When gaseous OsS3 (name: osmium trisulfide) is calculated with binary-encounter-Bethe (BEB) theory on Hartree-Fock orbitals with an ωB97M-V threshold (remark: not checked against measurements; Hartree-Fock's electronic state may differ from DFT's), the total electron impact ionisation cross-section at 10 eV is 0.0609 Å², the total electron impact ionisation cross-section at 12 eV is 0.774 Å², the total electron impact ionisation cross-section at 15 eV is 2.94 Å², the total electron impact ionisation cross-section at 20 eV is 6.65 Å², the total electron impact ionisation cross-section at 30 eV is 11.1 Å² and the total electron impact ionisation cross-section at 50 eV is 14.4 Å².
We ran PBEsol (partly with r²SCAN force constants) + T-matrix and Boltzmann transport on Zn on Ga's site in wurtzite GaN (P63mc) (charge -1, no free-carrier scattering, 1e20 defects/cm³) (remark: the same calculation in r2SCAN missed its lab check on dopants that give free carriers) and found that its average defect scattering rate of 1 THz phonons from mass contrast alone is 0.00019 ns⁻¹, its average defect scattering rate of 1.5 THz phonons from mass contrast alone is 0.0010 ns⁻¹, its average defect scattering rate of 2 THz phonons from mass contrast alone is 0.0034 ns⁻¹, its average defect scattering rate of 3 THz phonons from mass contrast alone is 0.021 ns⁻¹, its average defect scattering rate of 4 THz phonons from mass contrast alone is 0.13 ns⁻¹ and its average defect scattering rate of 6 THz phonons from mass contrast alone is 0.57 ns⁻¹.